rhombohedral TiCoAl2 (11-20) surface (R-3m, No. 166), film 4.1 angstroms in thickness by r2SCAN+rVV10 → calculated band gap E_g 0.00 eV
HfZr2MoC4 (C2/m), (010) surface, 8.1 Å film by v2-sregTM → DOS near E_F (about ±0.2 eV) 0.366 states/eV per atom
andalusite (Al2SiO5), substitutional Li on the Si site, substituted fraction x = 1/4 by HSE06 → lattice parameter a 7.713 Å, unit-cell parameter b 7.946 Å, cell length c 5.623 Å, ⟨d_NN⟩ (dopant site, 4-fold coordination) 1.783 Å, ΔV/V (per-atom volumes) 0.831 %
SrMgAg5, thin film exposing the (100) face, ≈7-Å-thick layer by HSE06 (remark: doubtful) → WF 3.87 eV
MnFe4Ni5 (P4/m) by MEAM (force field) → lowest optical phonon frequency at Γ (imaginary shown as negative) 130.6 cm⁻¹
trigonal Cd5ZnSTe5 (P3m1, No. 156), substitutional In on the Cd site (site 4 of 5), substituted fraction x = 1/15 by optB88-vdW (remark: doubtful: the moment doesn't fit the electron count, so bands are partly filled on this k-mesh) → total spin magnetic moment of the cell 0.778 μB, largest local spin magnetic moment μ_spin 0.231 μB
orthorhombic Ba2GaSi3 (Fmmm, No. 69), neutral Ga-site vacancy, periodic cell with 24 atoms by HSE06 → DOS near E_F (about ±0.4 eV) 0.365 states/eV per atom
monoclinic V3Mo8 (C2/m, No. 12), substitutional Cr on the vanadium site (site 2 of 2), substituted fraction x = 1/9 by LDA → DOS near E_F (about ±0.4 eV) 0.591 states/eV per atom